Computed values

Q: What does RPBE//r²SCAN+rVV10 give for the etch step (*Si)2(*SiH)SiH + H2O(g) + NH3(g) → (*Si)2(*SiH)Si(OH) + H2(g) + NH3(g) (H2O replacing H, with NH3 as the proton's relay) on (2×1) Si(100) with H on every dimer atom, one each (A = 1.18 nm² per surface cell) (remark: r2SCAN+rVV10 missed its lab check on barriers; the saddle may be that of another motion)?
A: The energy barrier from the adsorbed state is 0.81 eV, the transition-state energy relative to the separated reactants is 0.84 eV, the reverse reaction barrier with the products still adsorbed is 0.99 eV and the overall barrier including desorption (largest rise from any state to a later one) is 0.88 eV.

Task: estimate the HSE06-D3(BJ)//r²SCAN+rVV10 result for the reaction I* + H* → HI(g) (recombinative desorption) at the two atoms of one dimer (Ge-I and Ge-H) on Si(001)-(2×1), bare except at the reaction site (lateral cell area of 2.36 nm²) (remark: r2SCAN+rVV10 missed its lab check on barriers).
Answer: E$_{act}$ 1.74 eV, reverse activation barrier measured from the adsorbed final state 0.04 eV and overall energy barrier including desorption (largest rise from any state to a later one) 2.38 eV

Task: estimate the ωB97M-V//r²SCAN+rVV10 result for the reaction SnH3* → SnH* + H2(g) (elimination from an adsorbed fragment; the group's H leaves with one of its own H atoms) at two bonded surface atoms (Ge-SnH3 and Ge-H) on otherwise H-passivated Ge(110) surface (lateral cell area of 1.36 nm²) (remark: not checked against measurements; a higher saddle may lie on the way; the surface rearranged as it relaxed).
Answer: E$_{act}$ 1.68 eV and reverse activation barrier measured from the adsorbed final state 1.09 eV

Q: What does ωB97M-V//r²SCAN+rVV10 give for the reaction O-H* + BCl3 → O-BCl2* + HCl on methylated amorphous SiO$_{2}$ as a model for SiOCH, with 2.8 Si–CH$_{3}$ nm⁻² and 1.4 OH nm⁻² (slab cell with a surface area of 1.45 nm²) (remark: r2SCAN+rVV10 missed its lab check on barriers; one patch of a glass that a learned potential made; the slab may have a lower form)?
A: The reaction barrier from the adsorbed state is 0.77 eV and the transition-state energy relative to the separated reactants is 0.23 eV.

Q: What does ωB97M-V//r²SCAN+rVV10 give for the reaction O-H* + ZrCl4 → O-ZrCl3* + HCl (first ligand exchange) on hydroxyl-terminated α-Al$_{2}$O$_{3}$(0001), 15.3 bridging OH per nm² (lateral cell area of 1.37 nm²) (remark: r2SCAN+rVV10 missed its lab check on barriers)?
A: The energy barrier measured from the adsorbed state is 1.28 eV and the transition-state energy relative to the separated reactants is -1.59 eV.

Task: estimate the r²SCAN+rVV10 result for the reaction SiH3(nBu) → C4H11Si* + H* (by C-H scission, with the H going to the surface's N; SiH3(nBu) = butylsilane) on bare TiN(100) surface (slab cell with a surface area of 1.16 nm²) (remark: this method missed its lab check on barriers).
Answer: reaction barrier from the adsorbed state 1.53 eV and transition-state energy relative to the separated reactants 0.27 eV

Q: What does optB88-vdW//r²SCAN+rVV10 give for the reaction Si(OH)(OtBu)3 → Si(OtBu)3* + OH* (Si(OH)(OtBu)3 = tris(tert-butoxy)(hydroxy)silane) on clean W(110) surface (slab cell with a surface area of 1.13 nm²) (remark: r2SCAN+rVV10 missed its lab check on barriers; crowded by its periodic images; the adsorbed molecule has a nearly broken bond; the saddle may be that of another motion)?
A: The reaction barrier from the adsorbed state is 0.03 eV.

Task: estimate the rev-vdW-DF2//r²SCAN+rVV10 result for the reaction O-H* + AlMe2(OiPr) → O-AlMe(OiPr)* + CH4 (first ligand exchange) on amorphous HfO2 with 6.7 OH per nm² (1.19 nm² cell) (remark: r2SCAN+rVV10 missed its lab check on barriers; one patch of a glass that a learned potential made).
Answer: energy barrier measured from the adsorbed state 0.75 eV, transition-state energy relative to the separated reactants -1.44 eV and reverse activation barrier measured from the adsorbed final state 1.66 eV